DFT results

Ba2Au3 (R-3m), (11-20) face, 11.9-Å-thick slab
functional: HSE06
work function: 2.8 eV

La3Bi7 (Cmmm), (010) face, 13.1-Å-thick slab
functional: LDA
work function: 3.9 eV